Simulation summary

FrZnBi (space group P-6m2) by PET-MAD-S 1.6 (machine-learned potential) -> bulk modulus 22 GPa
Cr₅Ir (space group P4/mmm, #123) by PBEsol -> bulk modulus 277 GPa
CrMo3B4 (space group Cm) by PET-OMat-S (machine-learned potential) -> bulk modulus 286 GPa
Rb₂TiBr₂Cl₄ (space group I4/mmm, #139) by vdW-DF -> bulk modulus 14 GPa
CoAuSn4 (space group P4/mmm) by PBEsol -> bulk modulus 89 GPa
MgZn₃S₂Se₂ (space group Pm, #6) by PBEsol -> bulk modulus 65 GPa
SrCa₂Zn₈Ga (space group R3̄m, #166) by PBEsol -> bulk modulus 60 GPa
Ti₃Pt₂NiAl₃ (space group P6̄2m, #189) by PBEsol -> bulk modulus 164 GPa